1. the reaction tmm* + O* → CH2C(CH)CH2* + OH* on Ru(10-15), tmm: trimethylenemethane: RPBE//rev-vdW-DF2 (remark: not checked against measurements) reaction energy with each species adsorbed separately 0.27 eV
2. amorphous indium gallium zinc oxide with an atomic ratio of In:Ga:Zn = 1:1:4, O atom (of a hydroxyl; neighbours Zn at 2.05 Å (which has 4 O), Zn at 2.05 Å (4 O), Zn at 2.15 Å (4 O); H at 0.987 Å; 0.99 Å from the defect) at interstitial H (charge +1; as a hydroxyl; nearest metals Zn at 2.5 Å, Zn at 2.5 Å, Zn at 2.6 Å, Zn at 2.7 Å and Ga at 3.2 Å), broadening width 1 eV, energies corrected to reproduce the experimental peak in ZnO: r2SCAN with half a core hole (remark: such values missed their lab check; a learned potential made the glass) onset energy of the oxygen K-edge NEXAFS spectrum at the 0.25 Mb level 533.58 eV, centroid energy of the O K-edge absorption spectrum between 528 and 548 eV 539.94 eV, O K-edge absorption peak energy (single peak) 539.9 eV
3. amorphous HfO2 with 6.7 OH per nm², reaction O-H* + MoCl5 → O-MoCl4* + HCl at a full inhibitor layer of butylphosphonic acid (bound by BuPO3H2 + OH* → PC4H10O3* + H2O; 3.3 per nm²), 1.19 nm² cell: HSE06-D3(BJ)//r2SCAN+rVV10 (remark: not checked against measurements; a higher saddle may lie on the way; an unconfirmed saddle; one patch of a glass that a learned potential made) saddle-point energy relative to the isolated reactants -0.03 eV, ΔE‡ (from the adsorbed state) 0.68 eV, ΔETS = ETS(with inhibitor) − ETS(without inhibitor), best site on each surface 2.33 eV
4. a regular In-O bond near the interface of amorphous Al2O3 on amorphous InGaZnO4, 3.3 Å into the amorphous InGaZnO4 from interface 2, total charge 0, reaction: In-O + NH3 → In-NH2 + H-O: HISS + transition-state theory with a kT/h prefactor (remark: one path at one site in one model; not checked against measurements) base-10 logarithm of the zero-point-corrected forward rate in s⁻¹ at 125 °C 1.1, base-10 logarithm of the zero-point-corrected forward rate in s⁻¹ at 400 °C 6.2, log10(k_rev/s⁻¹) with zero-point energy correction at 125 °C 6.6, log10(k_rev/s⁻¹) with zero-point energy correction at 400 °C 9.4